r2SCAN meta-GGA run on Tl6TeO12 (space group R-3), (21-34) surface finished: surface energy σ = 0.77 J/m²
r2SCAN meta-GGA run on Zn15In2P12 (space group C2/c, No. 15) finished: theoretical density = 4.70 g/cc, energy above the convex hull of competing phases = 24 meV per atom, cohesive energy of the solid = 2.59 eV/atom
r2SCAN meta-GGA run on Li2TaNbO4 (space group Pmma, No. 51) finished: theoretical smallest valence-to-conduction band separation at the same k-point = 1.95 eV
r2SCAN meta-GGA run on KNa11Al4F24 (space group R3, No. 146) finished: theoretical density = 2.94 g/cc, energy above the convex hull of competing phases = 20 meV per atom, cohesive energy of the solid = 4.59 eV/atom
r²SCAN+rVV10 run on hexagonal Bi2Ge2Te5 (space group P-3m1) finished: G-modulus = 24 GPa, Young's modulus = 59 GPa
r2SCAN meta-GGA run on RuTe2 (space group Pa-3), temperature: 300, grain: 50 finished: highest principal lattice thermal conductivity (LTC) at 300 K from an r2SCAN phonon BTE calculation = 17.00 W/(m·K), r2SCAN-BTE orientationally averaged lattice thermal conductivity at 300 K in the isotopically pure limit = 19.34 W/(m·K), Γ_4ph/Γ_total of heat-carrying phonons at 300 K (r2SCAN, BTE) = 5.3 %, phonon mean free path at which the normalized cumulative κ_L reaches 0.5 (BTE with r2SCAN, T = 300 K) = 58.9 nm, r2SCAN phonon thermal conductivity in the a direction at 300 K from Boltzmann transport theory = 17.00 W/(m·K), phonon thermal conductivity along b at 300 K from r²SCAN Boltzmann transport calculations = 17.00 W/(m·K)
r²SCAN+rVV10, for the best-conducting or the mean polarisation run on AlTiN2 (space group P4/mmm) finished: ħω_p of the lowest plasmon (most conductive polarisation or polarisation average) = 2.26 eV
r²SCAN+U run on HgNpO4 (space group Cmmm, No. 65) finished: theoretical density = 8.91 g/cc, energy above the convex hull of competing phases = -14 meV per atom